Computed values

Calculations on Cr3Mn3B4 (space group Amm2) with DFT (r2SCAN) yield a formation energy per atom of -0.33 eV atom⁻¹.
Calculations on BiP4Sc6 (space group No. 63) with DFT (r2SCAN) yield a formation energy per atom of -1.44 eV atom⁻¹.
Calculations on SrPd4Ag8 (space group I4/mmm) with DFT (r2SCAN) yield a formation energy per atom of -0.18 eV atom⁻¹.
With DFT (r2SCAN), we obtain for As2P3Sc6Se (space group No. 12) a formation energy per atom of -1.73 eV atom⁻¹.
Calculations on CrPd2Si3 (space group No. 26) with DFT (r2SCAN) yield a formation energy per atom of -0.39 eV atom⁻¹.
Calculations on CoFeHfSn (space group No. 216) with DFT (r2SCAN) yield a formation energy per atom of -0.23 eV atom⁻¹.
With DFT (r2SCAN), we obtain for Ag3Cl2F (space group No. 139) a formation energy per atom of -0.80 eV atom⁻¹.
Calculations on EuNpO3 (space group No. 62) with r2SCAN+U yield a formation energy per atom of -3.44 eV atom⁻¹.